First-principles data

Crystal, Symmetry, System, Method, Remark, Unrelaxed separation energy at an opening displacement of 0.25 Å [J/m²], Unrelaxed separation energy at an opening displacement of 0.45 Å [J/m²], Unrelaxed separation energy at an opening displacement of 0.5 Å [J/m²], Unrelaxed separation energy at an opening displacement of 0.65 Å [J/m²], Unrelaxed separation energy at an opening displacement of 0.9 Å [J/m²], Unrelaxed separation energy at an opening displacement of 1.4 Å [J/m²]
cubic metallic rhodium, "Fm-3m, No. 225", "cleavage along a (111) plane doped with Zr at Rh sites, Γ_Zr = 4.0 nm⁻² (1 per 4 primitive 2D cells), cell charge q = 0, cleaved between atomic planes spaced by 2.19 Å", r²SCAN, r2SCAN probably overstates the clean faces' magnetism, 0.401, 1.011, 1.173, 1.655, 2.383, 3.432